- Sr3Al3Si2 (space group Cmcm): r2SCAN single-crystal elastic constant C44 35.9 GPa, single-crystal elastic constant C55 44.2 GPa, single-crystal elastic constant C66 31.6 GPa
- NiPt3 (space group C2/m, monoclinic): r2SCAN single-crystal elastic constant C44 85.7 GPa, single-crystal elastic constant C55 88.3 GPa, single-crystal elastic constant C66 75.7 GPa, single-crystal elastic constant C15 15.2 GPa, single-crystal elastic constant C25 9.4 GPa, single-crystal elastic constant C35 -31.8 GPa